Computed values

α-cristobalite SiO2(101) surface with 4.9 single silanol groups/nm², reaction Mg-O-H* + TiCl4 → Mg-O-TiCl3* + HCl (next cycle's ligand exchange; following O-H* + MgCp2 → O-Mg(C5H5)* + CpH and then O-Mg(C5H5)* + H2O → O-Mg(OH)* + CpH; the grafted Mg is bonded to two O and one OH of the surface), 1.63 nm² cell by r²SCAN+rVV10 (remark: other bonds change too; the reference surface relaxed to a lower form; the starting fragment isn't quite the equation's) -> zero-point correction to the activation barrier (from the adsorbed state) -0.09 eV
Ge(100)-(2×1), with one H on each dimer atom, etch step (*Ge)2(*GeH)Ge(NH2) + HF(g) → (*Ge)2GeF(NH2) + *GeH2 (HF breaking the Ge-Ge dimer bond), 1.28 nm² cell by r²SCAN+rVV10 -> zero-point correction to the activation barrier (from the adsorbed state) -0.08 eV, zero-point correction to the transition-state energy (relative to the separated reactants) 0.01 eV, zero-point correction to the adsorption energy before reaction 0.09 eV, zero-point correction to the reaction energy (from the separated reactants to the product) 0.01 eV
Si(111), with one H on each top Si atom, etch step (*Si)GeH2Cl + H2O(g) → *SiH + GeH2Cl(OH)(g) (H2O breaking the last Ge-Si back bond), 1.15 nm² cell by r²SCAN+rVV10 -> zero-point correction to the activation barrier (from the adsorbed state) -0.04 eV, zero-point correction to the transition-state energy (relative to the separated reactants) 0.00 eV, zero-point correction to the adsorption energy before reaction 0.04 eV, zero-point correction to the reaction energy (from the separated reactants to the separated products) -0.01 eV
monoclinic ZrO2(-111), hydroxylated, with 2.3 terminal and 2.3 μ-OH and 2.3 H2O per nm², etch step HBr(g) → Br (on 1 Zr) + H (on 1 O) (HBr splitting its H-Br bond, starting over Zr and O), 1.33 nm² cell by r²SCAN+rVV10 -> zero-point correction to the activation barrier (from the adsorbed state) -0.01 eV, zero-point correction to the transition-state energy (relative to the separated reactants) 0.03 eV, zero-point correction to the adsorption energy before reaction 0.04 eV, zero-point correction to the reaction energy (from the separated reactants to the product) 0.15 eV
OH/H-terminated Si0.5Ge0.5(100) (OH on Si and H on Ge in each dimer, alternating sides of the row), etch step (*GeH)(*Si)2Si(OH) + HF(g) + H2O(g) → (*GeH)(*Si)2SiF + H2O(g) + H2O(g) (HF replacing OH, with H2O as the proton's relay), at the Si that starts bonded to O at 1.66, Si at 2.35, Si at 2.36 and Ge at 2.47 Å, whose 1.66 Å bond breaks, 1.22 nm² cell by r²SCAN+rVV10 (remark: one random arrangement of the alloy; the saddle covers only part of the step) -> zero-point correction to the activation barrier (from the adsorbed state) -0.01 eV, zero-point correction to the transition-state energy (relative to the separated reactants) 0.18 eV
LiF(100) surface, ligand transfer F* + SiF2Cl2 → Cl* + SiF3Cl, which hands Cl to a top Li atom (originally bonded to 5 F), 1.18 nm² cell by r²SCAN+rVV10 -> zero-point correction to the activation barrier (from the adsorbed state) 0.01 eV, zero-point correction to the transition-state energy (relative to the separated reactants) 0.00 eV, zero-point correction to the adsorption energy before reaction -0.01 eV, zero-point correction to the reaction energy (from the separated reactants to the separated products) 0.02 eV
hydroxylated m-HfO2 ((-111)) with surface densities of 2.3 terminal OH, 2.3 bridging OH and 2.3 H2O per nm², reaction O-H* + GaMe3 → O-GaMe2* + CH4 (first ligand exchange), 1.31 nm² cell by r²SCAN+rVV10 (remark: other bonds change too) -> zero-point correction to the activation barrier (from the adsorbed state) -0.13 eV, zero-point correction to the adsorption energy before reaction 0.05 eV
clean amorphous Al2O3 surface, etch step *AlCl2 + HCl(g) → *AlCl2-Cl + H (on 1 O) (HCl splitting its H-Cl bond; once the site has reacted with 2 HCl), at a site with one Al that starts bonded to O at 1.84, O at 1.87, O at 1.90, Cl at 2.12 and Cl at 2.39 Å, 1.11 nm² cell by r²SCAN+rVV10 (remark: one patch of a glass that a learned potential made) -> zero-point correction to the activation barrier (from the adsorbed state) 0.02 eV, zero-point correction to the transition-state energy (relative to the separated reactants) 0.04 eV, zero-point correction to the adsorption energy before reaction 0.02 eV, zero-point correction to the reaction energy (from the separated reactants to the product) 0.10 eV
otherwise adsorbate-free AlAs(110) surface, reaction H2(g) + Cl* → H* + HCl(g) (exchange with a surface group; the molecule's H atom bonds to the surface group's Cl atom, and the rest of the molecule stays on the surface) at a surface Al atom, a neighbouring As bears H, 1.36 nm² cell by r²SCAN+rVV10 (remark: the saddle covers only part of the step) -> zero-point correction to the activation barrier (from the adsorbed state) -0.03 eV, zero-point correction to the transition-state energy (relative to the separated reactants) 0.04 eV
clean InSb(110), reaction Zn(C2H5)2(g) → ZnC2H5* + C2H5* (dissociative adsorption; ZnC2H5 goes to the Sb atom and C2H5 to the In atom) at two bonded surface atoms (bare In and bare Sb), 1.80 nm² cell by r²SCAN+rVV10 -> zero-point correction to the activation barrier (from the adsorbed state) 0.00 eV, zero-point correction to the transition-state energy (relative to the separated reactants) -0.01 eV, zero-point correction to the adsorption energy before reaction -0.01 eV, zero-point correction to the reaction energy (from the separated reactants to the product) 0.00 eV
clean GaAs(110), strained by −3.0% in its plane, reaction AsH3(g) → AsH2* + H* (dissociative adsorption; AsH2 goes to the Ga atom and H to the As atom) at two bonded surface atoms (bare Ga and bare As), 1.27 nm² cell by r²SCAN+rVV10 -> zero-point correction to the activation barrier (from the adsorbed state) -0.10 eV, zero-point correction to the transition-state energy (relative to the separated reactants) -0.04 eV, zero-point correction to the adsorption energy before reaction 0.06 eV, zero-point correction to the reaction energy (from the separated reactants to the product) 0.02 eV
otherwise H-covered diamond(111) surface, reaction BH2* → BH* + H* (decomposition of an adsorbed fragment; the group's H moves to a surface C atom that is two bonds from its site) at two neighbouring top atoms (C-BH2 and bare C), 0.88 nm² cell by r²SCAN+rVV10 -> zero-point correction to the activation barrier -0.09 eV, zero-point correction to the reaction energy 0.03 eV
hydroxylated wurtzite ZnO(0001), with 5.6 bridging OH per nm², reaction O-SnMe3* + H2O → O-SnMe2(OH)* + CH4 (co-reactant's ligand exchange; following O-H* + SnMe4 → O-SnMe3* + CH4; the grafted Sn is bonded to one O of the surface), 1.08 nm² cell by r²SCAN+rVV10 (remark: the polar slab has an unscreened field; the saddle covers only a later part of the step) -> zero-point correction to the activation barrier (from the adsorbed state) -0.12 eV, zero-point correction to the transition-state energy (relative to the separated reactants) 0.03 eV
β-Si3N4(0001) with 6.0 NH2 and 6.0 NH per nm², reaction N-H* + MnCp2 → N-Mn(C5H5)* + CpH (first ligand exchange), 1.50 nm² cell by r²SCAN+rVV10 -> zero-point correction to the activation barrier (from the adsorbed state) -0.14 eV, zero-point correction to the transition-state energy (relative to the separated reactants) -0.11 eV, zero-point correction to the reaction energy (from the separated reactants to the separated products) -0.04 eV
five-coordinate site of GaF3(01-12), ligand transfer F* + HCOOH → HCOO* + HF, which hands HCOO to a top Ga atom (originally bonded to 5 F), 2.01 nm² cell by r²SCAN+rVV10 -> zero-point correction to the activation barrier (from the adsorbed state) -0.08 eV, zero-point correction to the transition-state energy (relative to the separated reactants) 0.00 eV, zero-point correction to the adsorption energy before reaction 0.08 eV, zero-point correction to the reaction energy (from the separated reactants to the separated products) -0.04 eV
clean tantalum (110) surface, reaction SiCl4 → SiCl3* + Cl* (dissociative adsorption), 1.23 nm² cell by r²SCAN+rVV10 -> zero-point correction to the activation barrier (from the adsorbed state) -0.02 eV, zero-point correction to the transition-state energy (relative to the separated reactants) -0.02 eV, zero-point correction to the adsorption energy before reaction 0.00 eV
clean Rh(111) slab, etch step CF4(g) → CF3 (on 1 Rh) + F (on 3 Rh) (CF4 breaking its C-F bond), 0.99 nm² cell by r²SCAN+rVV10 (remark: r2SCAN+rVV10's magnetism here may be an artefact) -> zero-point correction to the activation barrier (from the adsorbed state) -0.10 eV, zero-point correction to the transition-state energy (relative to the separated reactants) -0.10 eV, zero-point correction to the adsorption energy before reaction 0.01 eV, zero-point correction to the reaction energy (from the separated reactants to the product) -0.07 eV
clean silver (111) surface, reaction W(CO)6 → W(CO)5* + CO* (dissociative adsorption), 1.15 nm² cell by r²SCAN+rVV10 -> zero-point correction to the activation barrier (from the adsorbed state) -0.04 eV, zero-point correction to the transition-state energy (relative to the separated reactants) -0.04 eV, zero-point correction to the adsorption energy before reaction 0.00 eV, zero-point correction to the reaction energy (from the separated reactants to the product) -0.06 eV
bare Si0.75Ge0.25(001)-2×1 surface, epitaxially strained to silicon (−1.0%), reaction Sn (adatom) + Si (top layer) → Sn (top layer) + Si (adatom) (an adatom's exchange into the top layer), 2.36 nm² cell by r²SCAN+rVV10 (remark: its electronic state is in doubt; one random arrangement of the alloy) -> zero-point correction to the activation barrier -0.02 eV
clean nickel (111) surface, reaction AlMe3 → AlMe2* + Me* (dissociative adsorption), 0.83 nm² cell by r²SCAN+rVV10 -> zero-point correction to the activation barrier (from the adsorbed state) -0.01 eV, zero-point correction to the transition-state energy (relative to the separated reactants) 0.02 eV, zero-point correction to the adsorption energy before reaction 0.03 eV, zero-point correction to the reaction energy (from the separated reactants to the product) -0.01 eV
a-Si2N2O (1.7 NH2 nm⁻², 3.4 OH nm⁻², 3.4 NH nm⁻²), etch step (*NH)2(*O)Si(OH) + HF(g) + HF(g) → (*NH)2(*O)SiF + HF(g) + H2O(g) (HF replacing OH, with a second HF as the proton's relay), at the Si that starts bonded to O at 1.62, O at 1.66, N at 1.70 and N at 1.73 Å, whose 1.62 Å bond breaks, 1.18 nm² cell by r²SCAN+rVV10 (remark: one patch of a glass that a learned potential made; one site of one small amorphous model; the saddle covers only a later part of the step; the surface is metastable, as it has a lower form) -> zero-point correction to the activation barrier (from the adsorbed state) 0.09 eV, zero-point correction to the transition-state energy (relative to the separated reactants) 0.19 eV
OH-functionalized amorphous Ta2O5 at 4.7 OH/nm², etch step *Ta + *OH + HF(g) → *Ta-F + H2O(g) (HF turning OH into H2O), at a site with one Ta that starts bonded to O at 1.90, O at 1.90, O at 1.90, O at 2.04, O at 2.09 and O at 2.10 Å, 1.27 nm² cell by r²SCAN+rVV10 (remark: one patch of a glass that a learned potential made; other bonds change too; the saddle covers only a later part of the step; the surface is metastable, as it has a lower form) -> zero-point correction to the activation barrier (from the adsorbed state) -0.03 eV
otherwise adsorbate-free GaP(110), reaction SH* → S* + H* (decomposition of an adsorbed fragment; the group's H moves to a surface P atom that is three or more bonds from its site, and its S atom bonds to a surface Ga atom that is two bonds from its site) at two bonded surface atoms (Ga-SH and P-H), 1.25 nm² cell by r²SCAN+rVV10 -> zero-point correction to the activation barrier (from the start of the path) -0.05 eV, zero-point correction to the reaction energy 0.00 eV
bare Pt(111), reaction Cl* + H* → HCl (ligand's removal by adsorbed hydrogen; following HCl → Cl* + H*), 1.07 nm² cell by r²SCAN+rVV10 (remark: its electronic state is in doubt) -> zero-point correction to the activation barrier (from the start of the path) -0.04 eV, zero-point correction to the reaction energy (to the separated products) 0.01 eV